Simulation summary

Crystal; Symmetry; Case; Theory; Remark; Shortest Mo–Mo distance [angstrom]; Minimum interatomic distance r_min for Mo-Si pairs [angstrom]; Shortest Si–Si distance [angstrom]
moly disilicide; I4/mmm; random substitution of silicon by molybdenum, 3.2 per 100 lattice sites, i.e. 5% of the Si sublattice, ferromagnetic initialization; PBEsol; relaxed without spin; 2.28; 2.41; 2.50